[LAK on r2SCAN geometries] amorphous In-Ga-O with In:Ga = 1:1, O atom (bonded to 1 In and 2 Ga; 3.21 Å from the defect) at an O vacancy holding one H (charge +1; as H on metal; the missing O was bonded to 3 In; nearest metals In at 2.0 Å, In at 2.1 Å, In at 2.5 Å, Ga at 3.2 Å and In at 3.5 Å) (remark: such values missed their lab check; a learned potential made the glass): nuclear quadrupole coupling constant C_Q of ¹⁷O = 6.20 MHz
[RPBE on r2SCAN geometries] ZrN [Fm-3m, No. 225], vacancy-mediated silver diffusion, substitutional on the N site, paired with V_N (remark: the same calculation in r2SCAN missed its lab check): activation energy for diffusion with a frozen-in vacancy concentration = 2.97 eV
[HSE06//r2SCAN+rVV10] hydroxylated rutile SnO2(110), with 4.7 terminal OH and 4.7 bridging OH per nm², after adsorbing 4.7 HF per nm², reaction HF(g) → HF(surface, split or whole), in-plane supercell area: 1.29 nm2 (remark: not checked against measurements; sensitive to the slab's thickness): mean differential reaction energy over the range from zero to this coverage = -0.96 eV, mean ΔE_rxn from 3.1 nm⁻² up to this coverage = -1.02 eV
[HSE06 hybrid DFT] B-Ta2O5 [C2/c], Br on O's site, on the 4e site with 2 Ta neighbours at a mean 1.91 Å: closest bromine–oxygen distance, charge state +3 = 1.80 Å, distance of the Br atom from the lattice site, charge +3 = 0.88 Å, closest bromine–tantalum distance, charge state +1 = 2.52 Å, distance of the Br atom from the lattice site, charge +1 = 0.62 Å, closest bromine–tantalum distance, charge state 0 = 2.49 Å, distance of the Br atom from the lattice site, charge 0 = 0.67 Å
[LAK on r2SCAN geometries] amorphous In-Ga-Zn oxide (In:Ga:Zn = 1:3:2), Ga atom (neighbours O at 1.82, 1.85 and 1.86 Å; nearest metal Zn at 2.97 Å; 2.07 Å from the defect) with the most spin in its sphere at an O vacancy holding two H (charge +1; as one H on metal and a hydroxyl; the missing O was bonded to 2 Ga and 2 Zn; nearest metals Zn at 1.7 Å, Ga at 1.9 Å, Ga at 2.3 Å, Zn at 2.5 Å and Ga at 3.4 Å) (remark: a learned potential made the glass; it may ionize in a larger cell; this form is never the stable one in HSE06): local s spin magnetization inside the PAW sphere = 0.066 electrons, p-projected spin density integrated over the atomic PAW sphere = 0.081 electrons, d-orbital spin population in the atom's PAW sphere = 0.016 electrons
[HSE06 hybrid DFT] HfZrO4 [Pc], Ga on Hf's site, polar orthorhombic phase, Hf and Zr in alternate (001) planes, charge -2, spin 1/2, about C1 symmetry, nucleus: O with 2 Zr at 2.06 to 2.16 Å and 1 Hf at 2.09 Å, 2.67 Å from the atom with the most spin (remark: this charge is never the stable one; the sign means little, as η is near 1): nuclear quadrupole coupling constant of ¹⁷O = -1.34 MHz, quadrupolar asymmetry parameter η_Q = 0.97
[r2SCAN+rVV10//rev-vdW-DF2] the reaction HCO* → CH* + O* on Al-terminated θ-CuAl2(001) (remark: the same calculation in rev-vdW-DF2 missed its lab check): E_a from the adsorbed reactant = 0.72 eV
[r2SCAN ΔSCF on r2SCAN+rVV10 geometries] NiSi(010) (clean surface, Pnma indexing, b = shortest axis), O atom (in OH; bonded to H, and to Si of the surface) of reacted CF3COOH (split into OH (on Si) and C2F3O (on Ni and Si)), 0.89 nm⁻² coverage (remark: its lab check passed, but had no case like this; the thin slab distorts; the surface is metastable, as it has a lower form; other products may be lower): O 1s XPS peak position on a Fermi-referenced binding-energy scale calibrated with one measured line = 531.27 eV
[RPBE] AlRu [Pm-3m, No. 221], Al on Ru's site paired with one Ru vacancy (remark: not checked against measurements; uses lower magnetic states in which it wasn't relaxed): binding energy for Ru vacancy and Al on Ru's site (positive means attraction) = 0.16 eV
[transition-state theory on optB88-vdW//r2SCAN+rVV10] amorphous Si3N4 with 4.3 NH2 and 4.3 NH per nm², (cyclopentadienyl)tris(dimethylamido)hafnium adsorbed on a full inhibitor layer of butylamine (bound by BuNH2 → C4H11N*; 1.7 per nm²), 1.16 nm² cell (remark: not checked against measurements; one patch of a glass that a learned potential made; the slab has a lower form; with estimated vibrations): Arrhenius activation energy for molecular desorption (250 °C) = 1.23 eV, log10 k_des (k_des in s⁻¹) for desorption of the intact molecule at 150 °C = 4.4, log10 k_des (k_des in s⁻¹) for desorption of the intact molecule at 250 °C = 7.2, log10 k_des (k_des in s⁻¹) for desorption of the intact molecule at 350 °C = 9.1
[r2SCAN meta-GGA] the (22-45)[1-100] symmetric tilt grain boundary in hcp Hf (remark: not checked against measurements; may depend on the cell's size; the boundary is a wide layer): ideal work of separation = 3.47 J m⁻²
[TASK] O vacancy in the vicinity of the a-SiO2/a-Al2O3 interface, z = 2.6 Å into a-Al2O3 (z = 0 at interface 1), bonding neighbors: 3 Al (remark: one site in one model; a metastable level in HSE06; not converged with the cell's size; the same calculation in HSE06 missed its lab check): thermodynamic transition level ε(-1/-2) relative to the valence band maximum of amorphous Al2O3 = 4.61 eV